DFT results

rev-vdW-DF2 predicts that SiF(ads) on Mo(111) (1.2 nm² cell) (remark: a forced packing, past saturation) has an E$_{f}$/adsorbate (mean) at 13.3 per nm², gas references HF, SiH$_{4}$ and H$_{2}$ of -2.17 eV. optB88-vdW//rev-vdW-DF2 predicts that HCOO(ads) on Rh(111) (1.01 nm² cell) has an E$_{f}$/adsorbate (mean) at 8.9 per nm², gas references H$_{2}$O, CH$_{4}$ and H$_{2}$ of 1.33 eV and an E$_{f}$/adsorbate (mean) at 9.9 per nm², gas references H$_{2}$O, CH$_{4}$ and H$_{2}$ of 1.64 eV. rev-vdW-DF2 gives an adlayer of atomic N on Ru/Si-terminated CsCl-type RuSi(110) (0.97 nm² cell) (remark: not checked against measurements) an average formation energy per adsorbate with respect to N$_{2}$ gas, 1.0 adsorbates/nm² of -0.11 eV. optB88-vdW//rev-vdW-DF2 gives N(CH$_{3}$)$_{2}$(ads) on TiN(100), mixed N–Ti termination (1.07 nm² cell) (remark: not checked against measurements; the surface itself rearranges; a forced packing, past saturation) an E$_{f}$/adsorbate (mean) at 7.5 per nm², gas references CH$_{4}$, NH$_{3}$ and H$_{2}$ of 2.57 eV. RPBE//rev-vdW-DF2 predicts that an adlayer of CN on Si-terminated CoSi2(111) (1.12 nm² cell) (remark: not checked against measurements; the surface itself rearranges; at best metastable in rev-vdW-DF2) has an E$_{f}$/adsorbate (mean) at 11.7 per nm², gas references CH$_{4}$, NH$_{3}$ and H$_{2}$ of 3.51 eV and an E$_{f}$/adsorbate (mean) at 13.5 per nm², gas references CH$_{4}$, NH$_{3}$ and H$_{2}$ of 3.87 eV. RPBE//rev-vdW-DF2 gives an adlayer of Cp on Al-terminated θ-CuAl2(001) (1.83 nm² cell) (remark: not checked against measurements; lies above a mixture of thinner and denser layers in rev-vdW-DF2) an average formation energy per adsorbate at a coverage of 3.3 nm⁻², relative to gas-phase CH$_{4}$ and H$_{2}$ of 6.75 eV. r2SCAN+rVV10//rev-vdW-DF2 gives a layer of atomic hydrogen adsorbed on silicon-terminated TiSi(210) (cell axes ordered b < c < a) (0.97 nm² cell) (remark: not checked against measurements) an average formation energy per adsorbate with respect to H$_{2}$ gas, 14.4 adsorbates/nm² of -0.15 eV, an average formation energy per adsorbate with respect to H$_{2}$ gas, 16.4 adsorbates/nm² of -0.13 eV, an average formation energy per adsorbate with respect to H$_{2}$ gas, 20.5 adsorbates/nm² of -0.10 eV and an average formation energy per adsorbate with respect to H$_{2}$ gas, 23.6 adsorbates/nm² of -0.09 eV. optB88-vdW//rev-vdW-DF2 gives an adlayer of atomic N on Si-terminated IrSi(011) (axes b < a < c) (1.57 nm² cell) (remark: not checked against measurements; the surface itself rearranges; the thin slab's top layer has slid) an average formation energy per adsorbate with respect to N$_{2}$ gas, 10.8 adsorbates/nm² of 0.62 eV. RPBE//rev-vdW-DF2 gives an adlayer of CN on Ir(211) (1.09 nm² cell) (remark: the surface itself rearranges) an E$_{f}$/adsorbate (mean) at 14.6 per nm², gas references CH$_{4}$, NH$_{3}$ and H$_{2}$ of 3.66 eV. r2SCAN+rVV10//rev-vdW-DF2 gives H adatom layer on Al$_{3}$Sc(111) terminated by both Al and Sc atoms (1.16 nm² cell) (remark: not checked against measurements) an average formation energy per adsorbate with respect to H$_{2}$ gas, 23.2 adsorbates/nm² of -0.03 eV. rev-vdW-DF2 gives an adlayer of atomic O on Ni-terminated δ-Ni$_{2}$Si(100) (axes b < a < c) (1.05 nm² cell) (remark: not checked against measurements; the surface itself rearranges; may be far too high, as forms that rebuild the surface were set aside) an average formation energy per adsorbate with respect to O$_{2}$ gas, 12.4 adsorbates/nm² of -2.44 eV and an average formation energy per adsorbate with respect to O$_{2}$ gas, 13.4 adsorbates/nm² of -2.37 eV. RPBE//rev-vdW-DF2 predicts that C$_{2}$H$_{5}$(ads) on RhAl(110), mixed Al–Rh termination (1.01 nm² cell) (remark: not checked against measurements) has an average formation energy per adsorbate at a coverage of 7.9 nm⁻², relative to gas-phase CH$_{4}$ and H$_{2}$ of 2.70 eV and an average formation energy per adsorbate at a coverage of 8.9 nm⁻², relative to gas-phase CH$_{4}$ and H$_{2}$ of 2.97 eV. RPBE//rev-vdW-DF2 gives SiCl(ads) on NiSi(111), mixed Ni–Si termination (1.16 nm² cell) (remark: not checked against measurements; at best metastable in rev-vdW-DF2) an E$_{f}$/adsorbate (mean) at 10.4 per nm², gas references SiH$_{4}$, HCl and H$_{2}$ of -0.20 eV. rev-vdW-DF2 gives C overlayer of adatoms on Si-terminated NbSi$_{2}$(10-12) (1.53 nm² cell) (remark: not checked against measurements; the surface itself rearranges; at best metastable in rev-vdW-DF2) an average formation energy per adsorbate at a coverage of 5.9 nm⁻², relative to gas-phase CH$_{4}$ and H$_{2}$ of 2.11 eV and an average formation energy per adsorbate at a coverage of 8.5 nm⁻², relative to gas-phase CH$_{4}$ and H$_{2}$ of 2.16 eV. optB88-vdW//rev-vdW-DF2 gives an acac adlayer on Al/Co-terminated CoAl(110) (0.91 nm² cell, acac: acetylacetonate) (remark: not checked against measurements; a forced packing, past saturation) an E$_{f}$/adsorbate (mean) at 4.4 per nm², gas references CH$_{4}$, H$_{2}$O and H$_{2}$ of 4.35 eV. RPBE//rev-vdW-DF2 gives an adlayer of CH on Al-terminated Al3Ta(110) (1.4 nm² cell) (remark: not checked against measurements; the surface itself rearranges) an average formation energy per adsorbate at a coverage of 8.6 nm⁻², relative to gas-phase CH$_{4}$ and H$_{2}$ of 2.10 eV, an average formation energy per adsorbate at a coverage of 9.3 nm⁻², relative to gas-phase CH$_{4}$ and H$_{2}$ of 2.11 eV and an average formation energy per adsorbate at a coverage of 10.0 nm⁻², relative to gas-phase CH$_{4}$ and H$_{2}$ of 2.15 eV.